Computed values

With r2SCAN meta-GGA, we obtain for scandium niobate (C2/m, monoclinic) a band center of the strongest IR absorption of 452 cm⁻¹, an integrated molar absorption coefficient of the strongest IR band of 2471 km/mol, a sum of IR intensities of 9313 km/mol and an ω_LO,max of 997 cm⁻¹.
Calculations on Ba3 Ir1 O6 (C2/m, monoclinic) with PBEsol+U yield a band center of the strongest IR absorption of 527 cm⁻¹, an integrated molar absorption coefficient of the strongest IR band of 2309 km/mol, a sum of IR intensities of 10459 km/mol and an ω_LO,max of 656 cm⁻¹.
With r2SCAN meta-GGA, we obtain for Ge1 O1 Se2 Sr1 (P2_12_12_1, orthorhombic) a band center of the strongest IR absorption of 713 cm⁻¹, an integrated molar absorption coefficient of the strongest IR band of 467 km/mol, a sum of IR intensities of 2094 km/mol and an ω_LO,max of 801 cm⁻¹.
Calculations on aluminum vanadate (P2/c, monoclinic) with r2SCAN meta-GGA yield a band center of the strongest IR absorption of 223 cm⁻¹, an integrated molar absorption coefficient of the strongest IR band of 1697 km/mol, a sum of IR intensities of 9756 km/mol and an ω_LO,max of 871 cm⁻¹.
Calculations on La2(SeO4)3 (R-3c) with r2SCAN meta-GGA yield a band center of the strongest IR absorption of 857 cm⁻¹, an integrated molar absorption coefficient of the strongest IR band of 5924 km/mol, a sum of IR intensities of 11810 km/mol and an ω_LO,max of 976 cm⁻¹.
Calculations on wurtz-stannite AgCd2GaS4 with r2SCAN meta-GGA yield a band center of the strongest IR absorption of 263 cm⁻¹, an integrated molar absorption coefficient of the strongest IR band of 310 km/mol, a sum of IR intensities of 2179 km/mol and an ω_LO,max of 367 cm⁻¹.
Calculations on ruthenium ditelluride (Pa-3, cubic) with r2SCAN meta-GGA yield a band center of the strongest IR absorption of 229 cm⁻¹, an integrated molar absorption coefficient of the strongest IR band of 952 km/mol, a sum of IR intensities of 1166 km/mol and an ω_LO,max of 260 cm⁻¹.
With r2SCAN meta-GGA, we obtain for C3 Na2 O2 (C2/c, monoclinic) a band center of the strongest IR absorption of 1576 cm⁻¹, an integrated molar absorption coefficient of the strongest IR band of 968 km/mol, a sum of IR intensities of 2619 km/mol and an ω_LO,max of 2070 cm⁻¹.